[r²SCAN] HfPd (#221): shear modulus = 29 GPa, Young's modulus = 81 GPa
[r²SCAN+U] SmCrGeO5 (#55): shear modulus = 91 GPa, Young's modulus = 235 GPa
[r²SCAN] Sr32TaV7N32 (#1): shear modulus = 34 GPa, Young's modulus = 87 GPa
[r²SCAN+rVV10] YMg3Ni (P21/m): shear modulus = 22 GPa, Young's modulus = 57 GPa
[r²SCAN] Li2Pd3Cu3 (#47): shear modulus = 41 GPa, Young's modulus = 110 GPa
[r²SCAN] AuSi7O16 (C2): shear modulus = 37 GPa, Young's modulus = 82 GPa
[r²SCAN+U] Na12Co4(CO3)4(PO4)3(SO4) (#8): shear modulus = 20 GPa, Young's modulus = 55 GPa
[r²SCAN+rVV10] Hf6Pd7Al16 (#225): shear modulus = 91 GPa, Young's modulus = 227 GPa
[r²SCAN] Ta3GaC2 (#194): shear modulus = 160 GPa, Young's modulus = 394 GPa
[r²SCAN+U] Li7W5O16 (#2): shear modulus = 41 GPa, Young's modulus = 106 GPa
[r²SCAN] ScGeSe (#129): shear modulus = 49 GPa, Young's modulus = 124 GPa
[r²SCAN+rVV10] HoCoGa3Ge (#107): shear modulus = 59 GPa, Young's modulus = 149 GPa